Calculated properties

rhombohedral TaLaCa2O6 (space group R-3) | SevenNet-0 (machine-learned potential) (remark: without LO-TO splitting) | highest Γ-point phonon frequency: 719 1/cm
monoclinic AuAg2Pt3Ca3Sr3 (space group C2), -1.2% biaxial strain in the (100) plane | HSE06 | mean atomic volume: 26.4 Å3/atom
SrIr2In2 (space group I4/mmm) | PBEsol | ρ(300 K): 17.7 μΩ cm
tetragonal CuHfSc2 (space group P4/mmm) | PBEsol | lattice parameter a: 3.133 Å | cell parameter along the c axis: 7.872 Å | mass per unit volume: 7.133 g/cm^3 | mean nearest-neighbour distance: 2.878 Å
cubic Ni2Mo (space group Fd-3m), on the lattice of NbNi2 | PET-OMat-S (machine-learned potential) | lowest optical phonon frequency at Γ (imaginary shown as negative): 96.57 1/cm
trigonal AgPd2S3 (space group P-3m1) | LMBJ | harmonic mean of the directional hole effective masses: 0.767 m₀
Y4AsSbBi2 (space group P2/m) | TM (remark: doubtful: it includes the strain energy of another functional's geometry) | formation energy from the elements: -1.17 eV per atom
orthorhombic CuScBaSe3 (space group Cmcm) | AM05 | computed direct band gap: 0.837 eV
Ti3Mo2 (space group R-3m) | r2SCAN | c-axis resistivity–mean free path product: 7.769 10⁻¹⁶ Ω m²
Zr3Ga5 (space group Pmmm) | HSE12 | lowest optical phonon frequency at Γ (imaginary shown as negative): 93.99 1/cm
tetragonal Al5P2AsSb2 (space group I-4m2) | r2SCAN+SOC | harmonic mean of the directional hole effective masses: 0.281 m₀
monoclinic Tl2KRbS2 (space group Pm) | RPA@r2SCAN | enthalpy of mixing ΔH_mix from the P3m1 end members RbTlS and KTlS: -0.404 meV atom⁻¹
monoclinic ScLuRb2S4 (space group P2/m) | r2SCAN (remark: doubtful) | electron band mass: 0.66 m₀
rhombohedral GaNiMgSr (space group R3m) | PBEsol | mean atomic volume: 22.7 Å3/atom
Cr3Si-type PtV3, +0.8% biaxial strain in the (001) plane | CHGNet 0.3.0 (machine-learned potential) (remark: without LO-TO splitting) | highest Γ-point phonon frequency: 174 1/cm
CaF2-type nickel disilicide, -2.25% biaxial strain in the (110) plane | HISS (remark: without LO-TO splitting) | highest Γ-point phonon frequency: 388 1/cm